Simulation summary

a-Al2O3 (7.2 OH/nm²), reaction O-H* + MoCl5 → O-MoCl4* + HCl at a full inhibitor layer of pivalic acid (bound by tBuCOOH + OH* → C5H9O2* + H2O; 3.6 per nm²), 1.11 nm² supercell, gas pressure 10 Pa
functional: transition-state theory on rev-vdW-DF2//r²SCAN+rVV10
remark: not checked against measurements; from a constrained structure, not a true saddle; one patch of a glass that a learned potential made; the final products' energy is unknown; the slab has a lower form; with estimated vibrations
log10 of the net rate per site in s⁻¹ at 250 °C, for this reaction in the absence of competing ones: -43.8
log10 of the net rate per site in s⁻¹ at 400 °C, for this reaction in the absence of competing ones: -34.6
log10 of the net rate per site in s⁻¹ at 550 °C, for this reaction in the absence of competing ones: -28.7

a-SiO2 (4.1 OH/nm²), reaction [CHO2]* + MoCl5 → Cl* + [CHO2]MoCl4 at a full inhibitor layer of HCOOH (bound by HCOOH + OH* → CHO2* + H2O; 4.1 per nm²), less one molecule per cell,, 1.45 nm² supercell, gas pressure 10 Pa
functional: transition-state theory on r²SCAN+rVV10
remark: not checked against measurements; a higher saddle may lie on the way; an unconfirmed saddle; one patch of a glass that a learned potential made; the separated products may be too high; the slab has a lower form; with estimated vibrations
log10 of the net rate per site in s⁻¹ at 250 °C, for this reaction in the absence of competing ones: -4.3
log10 of the net rate per site in s⁻¹ at 400 °C, for this reaction in the absence of competing ones: -3.7
log10 of the net rate per site in s⁻¹ at 550 °C, for this reaction in the absence of competing ones: -3.3

β-Si3N4(0001) with 6.0 OH and 6.0 NH per nm², reaction O-H* + Ru(acac)3 → O-Ru(acac)2* + Hacac (Ru(acac)3 = tris(acetylacetonato)ruthenium), 1.50 nm² cell, gas at 10 Pa
functional: transition-state theory on optB88-vdW//r²SCAN+rVV10
remark: r2SCAN+rVV10 missed its lab check on sticking probabilities; a lower, reacted state exists; the saddle covers only part of the step; the slab has a lower form
log10 of the net rate per site in s⁻¹ at 150 °C, for this reaction in the absence of competing ones: -2.9
log10 of the net rate per site in s⁻¹ at 250 °C, for this reaction in the absence of competing ones: -3.1
log10 of the net rate per site in s⁻¹ at 350 °C, for this reaction in the absence of competing ones: -3.3
log10 of the net rate per site in s⁻¹ at 450 °C, for this reaction in the absence of competing ones: -3.4

bare W(110), reaction HfCp(NMe2)3 → C11H22HfN3* + H* (by C-H scission; HfCp(NMe2)3 = (cyclopentadienyl)tris(dimethylamido)hafnium) at a full inhibitor layer of butyl(dimethylamino)dimethylsilane (bound by SiMe2(nBu)(NMe2) → SiC8H20N* + ½ H2; 2.0 per nm²), less one molecule per cell,, 1.48 nm² cell, gas at 10 Pa
functional: transition-state theory on r²SCAN+rVV10
remark: not checked against measurements; assumes that the H is carried off; from a constrained structure, not a true saddle; the top may be a constrained point on the way into the layer; with estimated vibrations
log10 of the net rate per site in s⁻¹ at 150 °C, for this reaction in the absence of competing ones: 3.0
log10 of the net rate per site in s⁻¹ at 250 °C, for this reaction in the absence of competing ones: 1.8
log10 of the net rate per site in s⁻¹ at 350 °C, for this reaction in the absence of competing ones: 1.0